Calculated properties

With DFT-LDA, we obtain for Ta2PtPd [Cmmm] an electronic DOS in a window of about ±0.2 eV centered on the Fermi energy of 0.630 states/eV per atom and an average band velocity magnitude at E_F of 5.594 10⁵ m/s.

With GGA-PBEsol, we obtain for Ag2TlBSe4 [I-4] a B_0 of 62 GPa.

With DFT-LDA, we obtain for Rb5NaSOTe [P4mm] a cell volume per atom of 38.6 Å³/atom.

Calculations on CuV2Te4 [C2/m] with GGA-PBEsol (remark: without LO-TO splitting) yield a highest-frequency Γ mode without LO–TO splitting of 256 1/cm.

Calculations on Ca3SbBrCl2 [P4/mmm] with r²SCAN+D4 (remark: doubtful) yield a Δn (n_e − n_o) of -0.047.

With DSH, we obtain for CsZnTlH4 [I4mm] a calculated minimum direct energy gap of 3.850 eV.

Calculations on Li2TlAsI6 [R-3] (+1% axial strain in the [0001] direction) with GGA-PBEsol yield a cell volume per atom of 36.1 Å³/atom.

Calculations on LuWO4 [P2/c] (+1.6% (010) biaxial strain) with r²SCAN (remark: without LO-TO splitting) yield a highest-frequency Γ mode without LO–TO splitting of 821 1/cm.

With GGA-PBEsol, we obtain for Ag2Cu2TiTe4 [I-42m] (-1.5% biaxial strain in the (001) plane) a strain energy of 2.408 meV per atom and a half-trace of the in-plane stress tensor (compression negative) of -1.021 GPa.

With SevenNet-l3i5 (machine-learned potential), we obtain for Sn3Si7 [I-4m2] (-3% axial strain in the [110] direction) a min. optical phonon freq. at Γ (imag. as negative) of 40.61 1/cm.

Calculations on Cd2OS [I-42d] with r²SCAN+D3(BJ) yield an E_form of -0.99 eV per atom.

Calculations on GaAl3P2As2 [Pmm2] (P = 4.5 GPa) with r²SCAN yield a min. optical phonon freq. at Γ (imag. as negative) of 86.34 1/cm, an average κ_L at 300 K of 43.71 W/m·K and an average κ_L at 300 K (isotopically pure) of 44.22 W/m·K.